Computed values

[DFT (r2SCAN)] (0 1 0) Be₂Rb₂Si₂O₇ surface [Pnn2, No. 34], terminated by Si over Be₂O₆, from the bulk band edges: IP = 6.55 eV
[hybrid DFT (HSE06)] (0 1 0) ScVO₈Se₂ surface [P2₁/c, No. 14], terminated by O over Sc, from the bulk band edges: IP = 7.60 eV
[DFT (r2SCAN)] (1 1 0) Al₄CON₂ surface [I-42m, No. 121], terminated by Al₂CO over Al₂N₂, from the bulk band edges: IP = 5.92 eV
[r2SCAN+rVV10] (1 1 2) InZnAgTe₃ surface [Cm, No. 8], terminated by InZnAgTe3 over InZnAgTe3, from the bulk band edges: IP = 4.81 eV
[DFT (r2SCAN)] chekhovichite (Bi₂Te₄O₁₁), (0 0 1) surface plane, terminated by O over a half-occupied layer of Te₄O₂ and O, from the bulk band edges: IP = 5.53 eV
[DFT (r2SCAN)] (01-12) Hf₇Ca₂O₁₆ surface [R-3, No. 148], terminated by O over O and Hf, from the bulk band edges: IP = 6.37 eV
[r2SCAN+rVV10] (10-11) Bi₃Ba₅ surface [P6₃/mcm, No. 193], terminated by Bi over a half-occupied layer of Ba and Ba, from the bulk band edges: IP = 3.16 eV
[r2SCAN+rVV10] (0 1 0) AlHg₂CuTe₄ surface [Pmn2₁, No. 31], terminated by Hg₂Te₂ over CuAlTe₂, from the bulk band edges: IP = 4.90 eV
[hybrid DFT (HSE06)] (1 1 1) barium zinc tungstate surface [Fm-3m, No. 225], terminated by a half-occupied layer of Zn over BaO₃, from the bulk band edges: IP = 5.49 eV
[DFT (r2SCAN)] Pb5Zr2Ti3O15 [Pmm2], (100) surface, ending in Pb5O5 over Zr2Ti3O10, from the bulk band edges: IP = 4.97 eV
[hybrid DFT (HSE06)] (0 0 1) WNb₁₂O₃₃ surface [C2, No. 5], terminated by a half-occupied layer of O over O and Nb, from the bulk band edges: IP = 8.55 eV
[hybrid DFT (HSE06)] (1 0 0) Rb₂CsSiF₇ surface [P4/mbm, No. 127], terminated by Rb over F, from the bulk band edges: IP = 6.96 eV
[DFT (r2SCAN)] (0 0 1) Bi₂Ni₂ZrMg surface [I-42d, No. 122], terminated by a half-occupied layer of Ni over MgZrBi₂, from the bulk band edges: IP = 3.70 eV
[hybrid DFT (HSE06)] (3 3 1) rubidium hexafluorosilicate surface [Fm-3m, No. 225], terminated by 2 F over Rb, from the bulk band edges: IP = 9.87 eV
[hybrid DFT (HSE06)] CuAu-ordered CuInS2 [P-4m2], (112) surface, ending in S over CuIn, from the bulk band edges: IP = 5.79 eV [experimental value: CuInS2 (I-42d): ionisation energy = 5.05 eV]
[hybrid DFT (HSE06)] (0 1 0) C₆H₅Br₃Se surface [C2/c, No. 15], terminated by a half-occupied layer of Br over 2 Se, from the bulk band edges: IP = 6.93 eV
[DFT (r2SCAN)] (0 1 0) RhSr₂F₈ surface [C2/m, No. 12], terminated by 2 F over Sr₂RhF₄, from the bulk band edges: IP = 7.13 eV
[DFT (r2SCAN)] Ca2Zr7O16 [R-3], (0001) surface, ending in 3 O over 3 Zr, from the bulk band edges: IP = 6.57 eV
[hybrid DFT (HSE06)] (1 1 0) Sr₄LiSi₄N₈F surface [P4nc, No. 104], terminated by a half-occupied layer of N over Si, from the bulk band edges: IP = 4.64 eV
[DFT (r2SCAN)] (1 1 1) Ga₃Ru surface [P4₂/mnm, No. 136], terminated by Ga over 2 Ga, from the bulk band edges: IP = 4.69 eV
[r2SCAN+rVV10] Cs3CdCl5 [I4/mcm], (110) surface, ending in CsCl2 over Cs2Cd2Cl4, from the bulk band edges: IP = 6.08 eV
[hybrid DFT (HSE06)] (1 0 1) zircon-type thulium vanadate surface, terminated by Tm over 2 O, from the bulk band edges (remark: 4f levels left out): IP = 6.94 eV
[DFT (r2SCAN)] (10-12) silver indium molybdate surface [P-3m1, No. 164], terminated by O (out of MoO₄) over MoO₃ (out of MoO₄) and AgIn, from the bulk band edges: IP = 7.46 eV
[r2SCAN+U] (1 0 0) VTaO₄ surface [I4₁md, No. 109], terminated by O over TaVO₂, from the bulk band edges: IP = 6.15 eV
[hybrid DFT (HSE06)] (1 1 0) CdHg₂S₃ surface [Cmc2₁, No. 36], terminated by HgCdS₂ over Hg₂S₂, from the bulk band edges: IP = 6.11 eV
[r2SCAN+rVV10] (1 0 -1) C₈H₁₂Li₂N₂O₁₃ surface [P2₁/m, No. 11], terminated by O over 2 H, from the bulk band edges: IP = 7.17 eV
[r2SCAN+rVV10] (0 0 1) potassium monophosphide surface [P2₁2₁2₁, No. 19], terminated by K over P, from the bulk band edges (remark: The ionisation energy lies outside the usual range, so it may be wrong): IP = 1.63 eV
[DFT (r2SCAN)] (0 0 1) Cr₅AgS₈ surface [P2₁/m, No. 11], terminated by Ag over 2 S, from the bulk band edges: IP = 4.65 eV
[DFT (r2SCAN)] (1 1 0) TiZrSr₂O₆ surface [I4/m, No. 87], terminated by Sr₂O₂ over O, from the bulk band edges: IP = 4.23 eV
[hybrid DFT (HSE06)] (01-12) BaAl₂O₇B₂ surface [R32, No. 155], terminated by B over O, from the bulk band edges: IP = 6.60 eV
[hybrid DFT (HSE06)] (1 0 0) ordered CdTe₀.₅Se₀.₅ surface [P-4m2, No. 115], terminated by CdTe over CdSe, from the bulk band edges: IP = 5.93 eV
[hybrid DFT (HSE06)] (02-21) Rb₃H₆TeO₆Cl₃ surface [R-3c, No. 167], terminated by H over O, H (out of HCl), HO₂ (out of RbHO₂) and Te, from the bulk band edges: IP = 7.46 eV